DFT results

## hcp erbium
rVV10 results
remark: 4f moments left out
spin contribution to the Er magnetic moment: 0.00 μB
lab value: ordered moment = 9 μB (hcp, for Er, neutron diffraction)